First-principles data

r2SCAN gives Ag$_{2}$AlTi$_{2}$ (I4/mmm, tetragonal) a width of the hyperbolic energy window of 0.00 eV, a chroma in the L*a*b* color space of 4, a CIELAB L* of 79, an a* of -2, a b* of 3 and a minimum ħω_p over polarizations of 1.51 eV.
r2SCAN predicts that ZrTiN2 (R-3m) has a width of the hyperbolic energy window of 0.00 eV, a chroma in the L*a*b* color space of 32, a CIELAB L* of 91, an a* of -4, a b* of 32 and a minimum ħω_p over polarizations of 7.39 eV.
r2SCAN+rVV10 gives InZr2NS2 (R-3m) a width of the hyperbolic energy window of 0.52 eV, a chroma in the L*a*b* color space of 15, a CIELAB L* of 79, an a* of 0.00, a b* of 15 and a minimum ħω_p over polarizations of 2.09 eV.
r2SCAN predicts that AuGa$_{2}$Mg$_{6}$ (P$\bar{6}$, hexagonal) has a width of the hyperbolic energy window of 0.00 eV, a chroma in the L*a*b* color space of 1, a CIELAB L* of 90, an a* of 1, a b* of -1 and a minimum ħω_p over polarizations of 4.66 eV.